DFT results

At the r2SCAN on HSE06 geometries level, a nearest-neighbor $\mathrm{C_{i}}$–$\mathrm{Sb_{Si}}$ pair in diamond cubic elemental silicon (charge 0, spin 1/2, about Cs symmetry, nucleus: Si with 3 Si at 2.35 to 2.37 Å and 1 Sb at 2.66 Å, 5.86 Å from the atom with the most spin) shows a ∫(ρ↑ − ρ↓) dV over the atom's Voronoi cell of 0.100 electrons.
At the PBEsol on HSE06 geometries level, a nearest-neighbor $\mathrm{v_{Si}}$–$\mathrm{v_{C}}$ pair in 4H-carborundum (4H polytype, charge +1, spin 3/2, on the hexagonal site of C and the hexagonal site of Si, about C3v symmetry, nucleus: Si with 4 C at 1.88 to 1.89 Å, 4.61 Å from the atom with the most spin, mean of 3 alike) (remark: a state with opposed spins is lower; not HSE06's ground state; not a gapped ground state in this method) shows a ∫(ρ↑ − ρ↓) dV over the atom's Voronoi cell of 0.008 electrons.